Calculated properties

Compound; Symmetry; System; Theory; Remark; Result
Mg14YMn; P-6m2; neutral Mn-on-Mg antisite (next to 12 Mg), 32-atom cell, from the pure elements; HSE; doubtful: it includes the strain energy of another functional's geometry; E_form 0.32 eV
WNb2TaS8; Pmm2, #25; -; GAM; -; electronic density of states near the Fermi level (within about 0.4 eV) 0.534 states/eV per atom
(001)-oriented CrB-type strontium monogermanide surface; -; 14.5 Å thin film; vdW-DF3-opt2; doubtful; vacuum work function 3.07 eV
(100)-oriented Cu3Pt surface; I4/mmm, #139; 5.6 Å thin film; r²SCAN; -; E_surf 1.86 J m-2
RbH2OF; Pnma; (010) surface, 8.3 Å film; PET-OMat-S (machine-learned potential); -; E_surf 0.21 J m-2
CrRh2Se4; P-1; Ir substituting for Rh, 1 in 8; vdW-DF; -; "electronic density of states near the Fermi level (within about 0.4 eV) 0.437 states/eV per atom; M_tot per cell 0.055 μ_B; largest single-site spin moment (m_max) 3.389 μ_B"
AuNb; P4/mmm, #123; -; PET-OMat-S (machine-learned potential); -; B0 174 GPa
Ti5Mg; P-6m2, #187; neutral Ti monovacancy (site 2 of 3), 24-atom supercell; GGA-PBEsol; -; electronic density of states near the Fermi level (within about 0.4 eV) 1.242 states/eV per atom